First-principles data

Cu2O(100) with a bridging OH density of 5.6 nm⁻², as a model of the native oxide on Cu, reaction O-H* + WF6 → O-WF5* + HF, 1.43 nm² cell, gas at 10 Pa by transition-state theory on HSE06-D3(BJ)//r2SCAN+rVV10 (remark: r2SCAN+rVV10 missed its lab check on sticking probabilities) → Arrhenius activation energy of the surface reaction starting from the adsorbed state at 250 °C 0.66 eV, log10 of the forward rate constant from the adsorbed state (s⁻¹) at 250 °C 6.6, base-10 logarithm of the reverse rate coefficient in s⁻¹ at 250 °C -2.6, log10 of the reactive sticking probability at 250 °C -4.9
RhAl [Pm-3m], 0.2 at.% excess Rh by PBEsol + dilute-defect thermodynamics (remark: the same calculation in r2SCAN missed its lab check on diffusion in compounds) → effective activation energy for Al vacancy-mediated diffusion at 300 °C (formation + migration) 2.11 eV, effective activation energy for Rh vacancy-mediated diffusion at 300 °C (formation + migration) 5.41 eV, E_a = E_f + E_m for diffusion mediated by Al antisite-vacancy pairs at 300 °C, effective value 10.30 eV, E_a = E_f + E_m for diffusion mediated by Rh antisite-vacancy pairs at 300 °C, effective value 2.54 eV, effective E_a of diffusion by the divacancy mechanism at 300 °C, sum of formation and migration energies 4.00 eV, Arrhenius activation energy of diffusion by Rh interstitials at 300 °C, including defect formation and migration 6.63 eV
Ga-substituted 4H-SiC (P63mc, dopant concentration 7.6×10²⁰ cm⁻³, 1.56% of Si positions), periodic array of neutral dopants, site beside 4 C (hexagonal), at the undoped r2SCAN lattice, site symmetry 3m, no spin-orbit coupling by TASK on r2SCAN geometries (remark: not checked against measurements; another form is close in energy, and other methods may prefer it) → number of free holes contributed by each dopant atom 1
H-covered Si(111) at 2.6 H atoms/nm², starting from the clean (2×2) reconstruction with adatoms and rest atoms, 1.53 nm² cell by r2SCAN+rVV10 (remark: a rebuilt layer, which a real surface needn't reach) → mean Bader charge per added hydrogen atom bonded to 1 Si -0.66 e, average H–Si bond length of added H bonded to 1 Si 1.496 angstrom